Calculated properties

Task: estimate the GW (G0W0 from r2SCAN) result for C-site B (BC) in monoclinic TiC2O6 [P2_1/c, no. 14] (25% B).
Answer: calculated gap between filled and empty levels 2.644 eV